Simulation summary

Within r2SCAN+rVV10, MgZn4Te5 in P3m1 is found to have a hydrogenic donor binding energy of 21.1 meV, an a_B* of a hydrogen-like donor of 35.9 angstrom and an ε_static (point-charge screening) of 9.5.